Compound; Symmetry; Case; Theory; Result
Br4I2InMgTl; C2; same cell size and shape as TlCdInI2Br4; r2SCAN; calculated Eg 2.60 eV
Ag2Al3Ni; P4/mmm; same cell size and shape as Rh2NiAl3; HSE12s; N(E) within ~0.2 eV of EF 0.134 states/eV per atom
Lu3SnC; Pm-3m; on the lattice of Sc3SnC; r2SCAN; "average nearest-neighbor distance ⟨dNN⟩ 2.449 Å; average distance from the Lu site to its 2 nearest neighbors 2.261 Å"
Al2Pd2TaV; P-4m2; -; HSEsol+SOC; "calculated minimum direct band gap 0.326 eV; directionally averaged hole effective mass (harmonic mean) 0.138 m0"
HfNNb2; P4/nmm; +3% (001) biaxial strain; OFR2; "E_strain 23.04 meV atom⁻¹; mean in-plane stress σ∥ (positive = tensile) 8.034 GPa"
NiRu2Ti; P4/mmm; -; HSE06; average volume per atom 12.9 Å³/atom
Ba3S7Ti2; I4/mmm; -; r2SCAN; "density ρ 4.171 g/cm^3; average nearest-neighbor distance ⟨dNN⟩ 2.621 Å; lattice parameter a 4.796 Å; c lattice constant 25.34 Å; average distance from the Ti site to its 6 nearest neighbors 2.420 Å"
Sr2AlTaO6; Fm-3m; on the lattice of Ba2AlTaO6; SG4; "lowest optical phonon frequency at Γ (imaginary shown as negative) 48.91 cm-1; average high-frequency dielectric constant 4.399; static refractive index n(0) averaged over directions 2.097; signed birefringence (nε − nω) 0.000"